First-principles data

r²SCAN run on orthorhombic Pt2Al (space group Pnma) finished: 450 nm reflectance = 53 %, 550 nm reflectance = 57 %, 633 nm reflectance = 60 %, 650 nm reflectance = 60 %
r²SCAN run on trigonal Y2IrPd3In2 (space group P3m1) finished: 450 nm reflectance = 50 %, 550 nm reflectance = 50 %, 633 nm reflectance = 56 %, 650 nm reflectance = 57 %
r²SCAN run on cubic V2WCr (space group Fm-3m) finished: 450 nm reflectance = 57 %, 550 nm reflectance = 58 %, 633 nm reflectance = 58 %, 650 nm reflectance = 58 %
r²SCAN run on monoclinic Sr2Pt2GaSn3 (space group Cm) finished: 450 nm reflectance = 46 %, 550 nm reflectance = 46 %, 633 nm reflectance = 47 %, 650 nm reflectance = 47 %
r²SCAN run on orthorhombic PtAsS (space group Pca2_1) finished: 450 nm reflectance = 44 %, 550 nm reflectance = 41 %, 633 nm reflectance = 33 %, 650 nm reflectance = 31 %
r²SCAN run on orthorhombic BaPtZn3 (space group Cmcm) finished: 450 nm reflectance = 43 %, 550 nm reflectance = 57 %, 633 nm reflectance = 65 %, 650 nm reflectance = 65 %
r²SCAN run on orthorhombic La3Pd2Pt (space group Cmmm) finished: 450 nm reflectance = 46 %, 550 nm reflectance = 54 %, 633 nm reflectance = 47 %, 650 nm reflectance = 46 %
r²SCAN run on tetragonal Mo5CrGa2 (space group P-4m2) finished: 450 nm reflectance = 57 %, 550 nm reflectance = 60 %, 633 nm reflectance = 62 %, 650 nm reflectance = 62 %
r²SCAN run on ZrNiCuAl (space group P63mc) finished: 450 nm reflectance = 53 %, 550 nm reflectance = 49 %, 633 nm reflectance = 46 %, 650 nm reflectance = 45 %
r²SCAN run on cubic ZrCoPdIn (space group F-43m) finished: 450 nm reflectance = 44 %, 550 nm reflectance = 47 %, 633 nm reflectance = 46 %, 650 nm reflectance = 45 %
r²SCAN run on orthorhombic Mo5Cr (space group Cmmm) finished: 450 nm reflectance = 58 %, 550 nm reflectance = 61 %, 633 nm reflectance = 59 %, 650 nm reflectance = 60 %
r²SCAN run on monoclinic Sc4SbAsSe2 (space group P2/m) finished: 450 nm reflectance = 33 %, 550 nm reflectance = 32 %, 633 nm reflectance = 32 %, 650 nm reflectance = 31 %